Simulation summary

1. ordered Ga₀.₂₅Al₀.₇₅As₀.₂₅Sb₀.₇₅ (P3m1, trigonal), +2.4% uniaxial strain along [0001], other dimensions held: DFT-HSE06 calculated bandgap energy 0.24 eV
2. CaCdV2O7 (C2): GW (G0W0@PBEsol) calculated bandgap energy 5.01 eV
3. In₂CdSiN₄ (I-42m, tetragonal), at 10 GPa: rSCAN calculated bandgap energy 1.04 eV
4. AlBN2 (P-4m2), +2% biaxial strain in the (001) plane: DFT-HSE06 calculated bandgap energy 4.04 eV
5. SrRh2As2 (I4/mmm), +3.6% uniaxial strain along [001]: DFT-HSE06 calculated bandgap energy 0.00 eV
6. Ga₂BN₂P (Imm2, orthorhombic), -1% uniaxial strain along [001]: DFT-HSE06 calculated bandgap energy 2.28 eV
7. BeTe (F-43m, cubic): DFT-HSE06 calculated bandgap energy 2.71 eV; vs measured: band gap = 2.8 eV
8. CaTiGa (P4/nmm), on the lattice of CaScGa: HSE12s+SOC calculated bandgap energy 0.00 eV
9. LiIBr2 (P63/mmc): DFT-HSE06 calculated bandgap energy 1.76 eV
10. CuGeF₆ (P-1, triclinic), -1% biaxial strain in the (001) plane: evGW@r²SCAN calculated bandgap energy 9.44 eV
11. Al₂InP₂Sb (Cm, monoclinic): OFR2 calculated bandgap energy 0.40 eV
12. Cu3Au-type Pt₃Ti, at 12 GPa: MS-PBEl calculated bandgap energy 0.00 eV
13. RhSrSi (P4/nmm, tetragonal), on the lattice of SrCoSi: DFT-HSE06 calculated bandgap energy 0.00 eV
14. ordered In₀.₂Ga₀.₆Al₀.₂As (R3m, rhombohedral): DFT-r2SCAN calculated bandgap energy 0.53 eV
15. SrLaAg2Sn2 (P-3m1): MS-PBEl calculated bandgap energy 0.00 eV
16. CdMg4SSe4 (I-4m2): HISS calculated bandgap energy 3.48 eV